AlN, boron atom occupying an aluminum lattice site complexed with an aluminum monovacancy, charge -1, spin 1, about C1 symmetry, nucleus: B with 4 N at 1.59 to 1.66 Å, part of the defect, 1.59 Å from the atom with the most spin | r2SCAN on HSE06 geometries (remark: in a test radical the isotropic part was over 25% off the all-electron value) | isotropic ¹¹B hyperfine coupling a -13.4 MHz | axial ¹¹B hyperfine coupling b (A∥ = a + 2b) 1.22 MHz